First-principles data

LDA predicts that CsScMnCl₆ (P312) (fixed CsScMnBr₆ cell) has a maximum spin magnetic moment on a single atom of 4.547 μ_B. PBEsol predicts that MgCo2F6 (P-31m) has a maximum spin magnetic moment on a single atom of 2.629 μ_B.